Simulation summary

According to HISS, a Cr substitutional on In in cubic InP (space group F-43m) (net spin 2 μB at charge +1 and 3 μB at charge 0) (remark: may be a broken-symmetry spin state; such values missed their lab check) has a vertical optical emission energy, conduction band to defect, charge +1 before capture of 1.42 eV and an E_opt (vertical), hole photoionization to the valence band from charge +1 of 0.31 eV. According to optB88-vdW//rev-vdW-DF2, atomic B adsorbed on Ru(0001) precovered with 23.9 B per nm² (1.59 nm² cell) (remark: the same calculation in rev-vdW-DF2 missed its lab check on clean surfaces; the search may have missed a lower arrangement of the layer; the clean surface's cell may differ in width) has a coverage-induced change in adsorption energy from the clean surface (positive if weaker) of -0.08 eV. At the PBE0-D3(BJ)//ωB97X-D3(BJ) level, the gas-phase dissociation Zr(OMe)4(OMe2) → Zr(OMe)4 + Me2O (remark: not checked against measurements) shows a bond cleavage energy at 0 K of 0.37 eV. At the HSE06 on r2SCAN geometries level, an O vacancy holding one H (charge 0; as H on metal; the missing O was bonded to 2 Ga and 1 Zn; nearest metals Ga at 1.6 Å, Zn at 1.8 Å, Ga at 3.0 Å, Zn at 3.3 Å and Ga at 3.4 Å) in amorphous Ga-Zn oxide (Ga:Zn = 2:1) (remark: not checked against measurements; a learned potential made the glass; this form is never the stable one in HSE06) shows an overall ESR hyperfine broadening from In, Ga and H nuclei (standard deviation σ) of 66.4 mT, a standard deviation of the full EPR spectrum due to In, Ga and H hyperfine splittings excluding the largest-contributing nucleus of 33.4 mT and a spin PR (fraction of the ~170-atom supercell) of 0.041. At the ωB97M-V/C-PCM//B3LYP-D4 level, the aqueous cleavage of the Si-O bond of Si(CH=CH2)(CH3)2-OSiH3 (a cluster model of a silylated oxide or low-k film) by HF2⁻ (3 further explicit waters, etchant at 1 mol/L, associative path) (remark: this method missed its lab check; the change with temperature is unreliable) shows a log10 k (Eyring, per bond, k in s⁻¹, 80 °C, 1 M etchant) of -0.9. According to r2SCAN meta-GGA, a Sc substitutional on Hf paired with a Mg substitutional on Hf in monoclinic HfO2 (charge -1, atom: Sc with 6 O at 2.07 to 2.25 Å, part of the defect) has a ground-state q_Bader(Sc) of 2.09 e. At the ωB97M-V/SMD//B3LYP-D4 level, the aqueous oxidation of the Si-Si bond of SiF3-SiH2CH3 (a cluster model of carbon-doped silicon) by H2O2 (3 further explicit waters, etchant at 1 mol/L, multistep oxidation) (remark: this method missed its lab check) shows a Gibbs free energy of association of the separated reactants into the reactant complex at 25 °C of 27.1 kJ mol⁻¹, a ΔG of the adduct intermediate with respect to the separate reactants at 25 °C of 38.4 kJ mol⁻¹, a relative Gibbs energy of TS2 at 25 °C (forming Si-O, breaking Si-Si and O-O, transferring H, separated reactants = 0) of 71.1 kJ mol⁻¹ and a Gibbs energy ΔG of the post-reactive complex relative to the reactants at infinite separation (25 °C) of -533.9 kJ mol⁻¹. According to rev-vdW-DF2, an ordered monolayer of the phosphonic acid C12H24F3O3P (R-PO(OH)2 → RPO3H* + H*, R = 12,12,12-trifluorododecyl, H* on a surface anion) on bare (101)-oriented anatase TiO2 substrate (3.45 molecules per nm², 2 per cell) (remark: this kind of calculation missed its lab check) has a coating thickness t (highest atom of the surface before coating to highest atom of the monolayer, H ignored) of 13.2 angstrom. According to r2SCAN on r2SCAN+rVV10 geometries, a surface Si atom (bonded to 3 N, and to N of the adsorbate; 0.2 Å above the adsorbate-free surface's top heavy atom) beside intact adsorbed aniline on bare β-Si3N4(10-10) (coverage 0.76 per nm²) (remark: at best metastable, as a reacted form is lower; a bond of the surface opens) has a Bader atomic charge q(Si) in the electronic ground state of 3.07 e and a q_Bader(Si) with the core hole (hole charge included) of 3.02 e. According to HISS + transition-state theory with a kT/h prefactor, an O vacancy near the interface of Al2O3 on In-terminated InP(001) (2.5 Å into the amorphous Al2O3 from interface 1, the upper cation-terminated (001) face of InP against Al2O3, total charge +1, reaction: H in the O vacancy → the vacancy + H on a nearby anion) (remark: one path at one site in one model; not checked against measurements) has a lg(kf/s⁻¹), ZPE-corrected, at 125 °C of -8.8, a lg(kf/s⁻¹), ZPE-corrected, at 400 °C of 0.3, a zero-point-corrected log10 of the reverse reaction rate in s⁻¹ at 125 °C of 9.5 and a zero-point-corrected log10 of the reverse reaction rate in s⁻¹ at 400 °C of 11.1. According to r2SCAN+rVV10, the reaction Hf* + 4 F* + 3 H(Me2amd)(g) → Hf vacancy + HfF(Me2amd)3(g) + 3 HF(g) (Me2amd = N,N'-dimethylacetamidinate) at a top Hf atom (originally bonded to 6 F) on non-crystalline HfF4 (1.39 nm² cell) (remark: this method missed its lab check on which materials etch; one site of one small amorphous model) has an energy of the overall reaction per atom removed of 4.24 eV. According to r2SCAN+rVV10, an O dangling bond (backed by two Hf) with added H near the interface of amorphous HfO2 on monolayer MoS2 (1.2 Å into the amorphous HfO2 from interface 1) (remark: one site in one model; this method missed its lab check) has an O–H separation at charge state 0 of 0.964 angstrom, an oxygen–hydrogen harmonic stretching wavenumber, charge state 0 of 3702 1/cm, an anharmonic O-H stretch LVM frequency, charge state 0 of 3479 1/cm, a harmonic O-D stretch wavenumber at charge state 0 of 2695 1/cm and an anharmonic stretch wavenumber of the O-D bond, charge 0 of 2577 1/cm. According to HSE06 ΔSCF on r2SCAN geometries, an In atom (neighbours O at 2.08, 2.13, 2.21, 2.30 and 2.30 Å; H at 2.09 Å; nearest metal Zn at 3.16 Å; 2.07 Å from the defect) at an O vacancy holding two H (charge 0; as two H on metals; the missing O was bonded to 4 In; nearest metals In at 2.1 Å, In at 2.2 Å, In at 2.5 Å, In at 2.5 Å and Ga at 3.6 Å) in non-crystalline In–Ga–Zn oxide with [In]:[Ga]:[Zn] = 3:1:2 (remark: not checked against measurements; a learned potential made the glass) has an In 3d chemical shift in binding energy, referenced to the average of all In sites in the defect-free film of 0.44 eV. At the r2SCAN+rVV10 level, rock-salt MgO with 2 Hf for Mg and 2 Mg vacancies per 16 formula units (lowest arrangement found, stress-free, space group C2/m, pseudocubic axes a ≤ b ≤ c) (remark: this method missed its lab check) shows a soft TO mode frequency for E ∥ a of 368 1/cm, a soft-mode frequency (E ∥ b) of 241 1/cm, a soft-mode frequency ωs in the c direction of 241 1/cm, an a-axis soft-mode contribution normalized to the a-axis ionic dielectric constant of 0.12, a soft-mode dielectric strength normalised to the sum over all polar phonons (E ∥ b) of 0.21 and a c-axis soft-mode contribution normalized to the c-axis ionic dielectric constant of 0.21. At the r2SCAN meta-GGA level, interstitial C in diamond cubic Si (space group Fd-3m) (net spin 0 μB at charge 0 and 1 μB at charge -1) shows a mass-weighted atomic displacement between the relaxed 0 and -1 charge states of 1.63 amu^½ Å and a ΔR_max between charge states 0 and -1 of 0.28 angstrom. At the ωB97M-V/SMD//B3LYP-D4 level, the second transition state in the aqueous cleavage of the Ge-O bond of Ge(OH)3-OGe(OH)3 (a cluster model of GeO2) by H3PO4 (no further explicit waters, etchant at 1 mol/L, associative path; at this point: Ge-O breaks) shows a Wiberg bond index of the Ge–O bond to the leaving group of 0.13, an IAO charge on the central Ge atom of 1.79 e and a q_IAO(leaving O) of -0.82 e. According to HSE06-D3(BJ)//r2SCAN+rVV10, the reaction Ga* + F* + C2H6(g) → Ga(C2H5)* + HF(g) at a top Ga atom (originally bonded to 6 F) on GaF3 (01-12) facet at its site of sixfold coordination (2.01 nm² cell) (remark: not checked against measurements; a state may be metastable) has a ΔE_rxn for the ligand-uptake step of 0.70 eV. At the PBEsol on HSE06 geometries level, a Mn substitutional on B in cubic BN (charge +1, spin 1/2, about D2d symmetry, nucleus: B with 4 N at 1.56 to 1.57 Å, 3.62 Å from the atom with the most spin, mean of 2 alike) (remark: not a gapped ground state in this method) shows an isotropic ¹¹B hyperfine coupling constant of 0.30 MHz, an A_dip(¹¹B) (A∥ = A_iso + 2A_dip) of 0.59 MHz, a boron-11 quadrupole coupling constant (QCC) of -0.11 MHz and a Voronoi atomic spin population ρ of 0.000 electrons. According to LAK on r2SCAN geometries, an O atom (bonded to 3 Ga at 1.89 to 1.90 Å) in amorphous indium gallium oxide with an atomic In:Ga ratio of 1:2 (defect-free, quenched sample 6) (remark: such values missed their lab check; a learned potential made the glass) has a ¹⁷O quadrupolar coupling constant C_Q of 5.51 MHz. According to PBEsol ΔSCF on r2SCAN+rVV10 geometries, a C atom (in C5H7CuO2; bonded to O and 2 C, and to W of the surface) of the adsorbed product of the step Cu(acac)2 → Cu(acac)* + acac* on pristine tungsten (110) substrate (coverage 0.88 per nm²) (remark: its lab check passed, but had no case like this; the product may have lower forms) has a BE(C 1s) relative to the Fermi edge with single-line experimental calibration of 285.10 eV. According to r2SCAN on HSE06 geometries, a Sc substitutional on Mg paired with a B substitutional on Mg in periclase (MgO) (charge -1, spin 1/2, about Cs symmetry, nucleus: Sc with 6 O at 2.05 to 2.41 Å and 1 B at 2.38 Å, part of the defect, 2.38 Å from the atom with the most spin) (remark: not checked against measurements) has a ⁴⁵Sc quadrupolar coupling constant CQ of -15.8 MHz. According to r2SCAN+rVV10, the band of the Hf-Cl stretch of Cl bonded to Hf (2 modes per cell) at the reacting site after the step O-HfCl3* + MeNH2 → O-HfCl2(NHMe)* + HCl (earlier: HfCl4 binds at O-H and loses Cl as HCl) on hydroxylated α-cristobalite SiO2(101) (single silanols, 4.9 OH/nm²) (1.6 nm² cell) (remark: not checked against measurements; the product may have lower forms; less sure, as it couples to atoms that were held) has an integrated IR absorption intensity per cell, polarised along the surface normal of 30 km/mol. According to r2SCAN+rVV10, the band of the bend of CH bonded to two C and Pt (mixed with the bend of CH bonded to two C, Ir and Pt; the 2nd highest in wavenumber of 6 such; one mode per cell) at the reacting site after the step Pt(MeCp)Me3 → C9H15Pt* + H* (Pt(MeCp)Me3 dissociates at a C-H bond of the ring's methyl) on Ir(111) surface with a (2×2) overlayer of O in fcc hollows at 0.25 ML coverage (1.0 nm² cell) (remark: such values missed their lab check in r2SCAN+rVV10; the product may have lower forms) has a harmonic wavenumber of 1245 1/cm and a harmonic wavenumber after deuteration (H → D) of 986 1/cm. According to HSE06 on r2SCAN+rVV10 geometries, Be:HfO2 in the antipolar Pbca phase, 3.12 cation% Be, with compensating V_O on 1.56% of O sites (clamped to the polar phase's (001) plane at -2% biaxial strain, in its own lowest orientation, one quasi-random Hf31BeO63 cell) (remark: not checked against measurements) has a highest occupied energy level vs. that of the ferroelectric Pca2_1 film, aligned on the anions of -0.10 eV and a conduction band minimum relative to that of the polar Pca21 film (aligned at the anions) of -0.19 eV. According to HSE06 on r2SCAN geometries, β-Ga2O3 (C2/m) with Se on 4.17% of the Ga sites (1.6×10²¹ cm⁻³) (periodic array of neutral dopants, site beside 4 O, at the undoped r2SCAN lattice, site symmetry m, no spin-orbit coupling) (remark: not checked against measurements; another form is close in energy, and other methods may prefer it) has a mean energy of the minority-spin Se p level in the conduction band (above the valence band edge) of 6.16 eV, a bottom of the minority-spin Se p level in the conduction band (above the valence band edge) of 5.79 eV, a top of the minority-spin Se p level in the conduction band (above the valence band edge) of 6.46 eV, a filling of the minority-spin Se p level in the conduction band of 0.0 % and a share on Se of the minority-spin Se p level in the conduction band of 39 %. At the PBEsol ΔSCF on r2SCAN+rVV10 geometries level, an F atom (in F4Mo; bonded to Mo, and to Ta of the surface; one of 2 alike) of reacted MoF6 (split into F4Mo (on Ta) and 2 × F (on Ta)) on bare θ-TaN(0001), ending in Ta (coverage 1.12 per nm²) (remark: not checked against measurements; the surface is metastable, as it has a lower form; other products may be lower) shows a BE(F 1s) + Φ(adsorbate-free surface) − BE(F 1s, F bonded to Mo in MoF6 gas) of -2.83 eV. According to B3LYP-D4/C-PCM, the third transition state in the aqueous cleavage of the Si-O bond of SiF3-OSn(OH)3 (a cluster model of a silicate of Sn) by HF with H3O⁺ (3 further explicit waters, etchant at 1 mol/L, its parts already together, associative path; at this point: Si-O forms) has a d(Si–O) for the bond to the leaving group of 1.732 angstrom, a magnitude of the imaginary wavenumber of 63 1/cm, a forming Si–O bond distance of 3.172 angstrom and an angle θ between the incipient bond and the bond to the leaving group (LG) of 69 °. According to PBE0-D3(BJ)/SMD//B3LYP-D4, OH⁻ attack on an InCl2(H2O)-NHIn(OH)2(H2O) cluster representing InN with In–N bond rupture in aqueous medium (3 further explicit waters, etchant at 1 mol/L, hydrolysis) (remark: this method missed its lab check; the change with temperature is unreliable; the metal has fewer neighbors than in many solids, so may react far more easily than its film; the metal may hold too few waters; ωB97M-V's barriers on metals are below measured ones; forms with a further bridge, which can be much lower, were left out) has a log10 k (Eyring, per bond, k in s⁻¹, 80 °C, 1 M etchant) of 4.7. According to r2SCAN meta-GGA, an O atom (bonded to 1 In, 1 Ga and 2 Zn; 2.44 Å from the defect) at interstitial H (charge -1; as H on metal; nearest metals Ga at 1.7 Å, Zn at 2.2 Å, In at 2.2 Å, Zn at 2.8 Å and In at 3.1 Å) in non-crystalline In–Ga–Zn oxide with [In]:[Ga]:[Zn] = 1:1:2 (remark: not checked against measurements; a learned potential made the glass; usually not the lowest form at this charge; without the cell's charged background, about 0.2 eV higher per unit of positive charge; with the core hole its sign may differ) has an O 1s XPS binding energy shift (initial-state approximation) referenced to the mean of all O sites in the defect-free film of 0.27 eV and an initial-state O 1s core-level shift (CLS) from the same atom's binding energy in the pristine structure of -0.46 eV. At the DFT (PBEsol) level, Cu at the coincidence interface of Mo(110) with N-terminated WC-type TaN(0001) (one solute atom per 1.05 nm², matched at 15:14 surface cells, rotated by 0.4°, TaN strained by 1.4% and -0.7%) (remark: the same calculation in r2SCAN missed its lab check; an idealized interface, with no sites tried inside the TaN; the fracture surfaces are metastable) shows a change in Griffith work of interfacial separation per solute atom (Rice-Wang, negative if embrittling), solute on the TaN fracture surface of -0.20 eV. At the ωB97M-V//r2SCAN+rVV10 level, the reaction Ga(CH3)3(g) → Ga(CH3)2* + CH3* (dissociative adsorption; Ga(CH3)2 goes to the N atom and CH3 to the Ga atom) at two bonded surface atoms (bare Ga and bare N) on clean GaN(10-10) with one Al atom substituted at the nearest same-type surface site not bonded to the reaction site (1.32 nm² cell) (remark: not checked against measurements) shows a precursor-state adsorption energy before reaction (negative = bound) of -1.76 eV and a reaction energy relative to the separated reactants of -2.65 eV. At the HSE06 hybrid DFT level, P on Ge's site next to Si on Ge's site in diamond-cubic Ge (space group Fd-3m) (at the measured lattice, charge +1, C3v symmetry) shows a bond length r(Si–P) at the defect centre (64-site cell, one-point Brillouin-zone sampling) of 2.349 angstrom.